DFT results

Within r²SCAN, MgRhO3 (R-3) is found to have a largest atomic moment of 0.53 μB, a magnetisation of 0.22 T, a size of the spin polarisation at Fermi level of 100 % and a lead of parallel spins over the best other order of 12.5 meV per magnetic atom. Within LDA, La2NiC (Cmcm) is found to have a net moment of 0.00 μB/atom. Within r²SCAN, Ta2AlC (P-3m1, no. 164) is found to have a volume of 14.5 Å³/atom. Within r²SCAN, RbAlO2 (I-42d, no. 122) is found to have a hole self-trapping energy of 0.55 eV and a depth of the self-trapped hole's level of 1.51 eV. ZrSb2 (P4/nmm, no. 129) was studied in r²SCAN, where its shear modulus equals 37 GPa and its Young's modulus equals 99 GPa. Within r²SCAN, Ba4IrO7 (P-1, no. 2) is found to have a density of 6.50 g/cm³ and a cohesive energy of 5.24 eV/atom. Within r²SCAN, BaMgTe2 (R-3m, no. 166) is found to have an electronic permittivity by r2SCAN of 6.59. Within r²SCAN, cubic Zr2C (spin polarisation off) is found to have a bulk modulus of 133 GPa. GaAlN2 (Cmmm, no. 65) was studied in HSE, where its computed band gap equals 4.20 eV. A (101)-oriented surface of LaBiSe (P4/nmm, no. 129) was studied in r²SCAN+rVV10, where its surface energy equals 0.72 J/m2. Within r²SCAN+U, Ruddlesden-Popper Sr3Fe2O6 is found to have a density of 5.14 g/cm³ and an energy above competing phases of -19 meV/atom. Mg2Hg8SeS9 (C2, no. 5) was studied in r²SCAN+rVV10, where its shear modulus equals 18 GPa and its Young's modulus equals 46 GPa. Within r²SCAN+rVV10, LiIn5Se8 (P-42m, no. 111) is found to have a bulk modulus of 32 GPa. AlSi3C3NF (P-3m1, no. 164) was studied in HSE, where its computed least direct gap equals 3.33 eV. TiSi7C8 (F-43m, no. 216) was studied in r²SCAN+rVV10, where its volume equals 10.6 Å³/atom. Within r²SCAN, Ba3Ga2WO9 (P-3m1, no. 164) is found to have a volume of 12.9 Å³/atom.